r2SCAN meta-GGA predicts that the Al/BAs (110) contact has an interfacial energy per unit area (γ_int) of 0.95 J m-2.

r2SCAN meta-GGA predicts that the NiSi/BAs (001) contact has an interfacial energy per unit area (γ_int) of 1.33 J m-2.

r2SCAN meta-GGA gives PtSi on Ga2AsP(001) an interfacial energy per unit area (γ_int) of 0.72 J m-2.

r2SCAN meta-GGA gives the Er3Si5/ZnSe (110) contact an interfacial energy per unit area (γ_int) of -0.37 J m-2.

r2SCAN meta-GGA gives the Bi/CdSe (0001) contact an interfacial energy per unit area (γ_int) of 0.50 J m-2.

r2SCAN meta-GGA predicts that the Sn/InGaP2 (110) contact has an interfacial energy per unit area (γ_int) of 0.51 J m-2.

r2SCAN meta-GGA predicts that LaZn on InAlP2(001) has an interfacial energy per unit area (γ_int) of -1.91 J m-2.

r2SCAN meta-GGA predicts that the Re3B/Si (100) contact has an interfacial energy per unit area (γ_int) of 1.19 J m-2.

r2SCAN meta-GGA gives the TaSn2/GaN (000-1) contact an interfacial energy per unit area (γ_int) of 0.56 J m-2.

r2SCAN meta-GGA gives the Mo2N/3C-SiC (100) contact an interfacial energy per unit area (γ_int) of 1.06 J m-2.

r2SCAN meta-GGA gives the LaZn4/GaN (000-1) contact an interfacial energy per unit area (γ_int) of 1.24 J m-2.

r2SCAN meta-GGA predicts that the CuGa2/InGaP2 (001) contact has an interfacial energy per unit area (γ_int) of 0.69 J m-2.